| Crystal | Case | Functional | Remark | Hole capture cross section by direct multiphonon emission at 300 K for the defect in charge state 0 [cm²] | Hole capture cross section by direct multiphonon emission at 150 K for the defect in charge state 0 [cm²] | Hole capture cross section by direct multiphonon emission at 450 K for the defect in charge state 0 [cm²] | C$_p$ (300 K, direct multiphonon capture, defect charge q = 0 before capture) [cm³/s] | Thermal activation energy of σ$_p$ near 300 K, hole capture by the defect in charge state 0 [eV] |
|---|---|---|---|---|---|---|---|---|
| alpha-quartz SiO$_2$ | F at an interstitial site, total magnetic moment 0 μB for q = +1 and 1 μB for q = 0, metastable configuration at q = 0 | HSE06 + one-dimensional multiphonon theory | the same atoms are lower as another defect; a lower electronic state was found; such values missed their lab check badly, and real capture can be far faster | 1.1e-19 | 2.4e-21 | 1.3e-18 | 6.3e-13 | 0.17 |